crystal & case & theory & remark & 14N isotropic hyperfine interaction at the main spin-bearing atom, charge state -1 [MHz] \\
\hline
N dangling bond (backed by two Si) with added F near the interface of Si3N4 on the polar faces of GaN & 1.8 Å into the amorphous Si3N4 from interface 2, the N face, (000-1), of GaN against Si3N4 & HSE06 hybrid DFT & one site in one model; the passivant doesn't stay bonded at the defect; the defect moves or rebonds away from this site; this method missed its lab check & 29.7 \\